Simulation summary

Crystal & Case & Method & Remark & max. bond angle F-Mo-N [degrees] \\
\hline
gaseous MoF3(NH2) & name: amidotrifluoromolybdenum & ωB97X-D3(BJ) & - & 116 \\
gaseous MoF5(NCO)⁻ & doublet, anion of: pentafluoro(isocyanato)molybdenum & ωB97X-D3(BJ) & a structure keeps a stray imaginary mode & 180 \\
gaseous MoF5(NHMe) & name: pentafluoro(methylamido)molybdenum & ωB97X-D3(BJ) & - & 168 \\
gaseous MoF5(NHtBu) & name: (tert-butylamido)pentafluoromolybdenum & ωB97X-D3(BJ) & - & 164 \\